Simulation summary

- Mo(110) (clean) vs. a-SiO₂ (4.1 OH nm⁻²), initial uptake of tricarbonyl(trimethylenemethane)ruthenium after the inhibitor ethanol (100 Pa; a layer with a one-molecule gap in each cell wherever it stays), at 10 Pa precursor: transition-state theory on rev-vdW-DF2//r2SCAN+rVV10 (no better than guessing on published processes) (remark: this method missed its lab check on sticking probabilities; first steps on ideal surfaces, not a film's selectivity; one patch of a glass that a learned potential made; the reference surface relaxed to a lower form; the slab has a lower form; this approach missed its lab check on selectivity; uptake on Mo(110) is rough) log10 uptake rate on Mo(110) minus log10 uptake rate on SiO₂ at 150 °C -5.9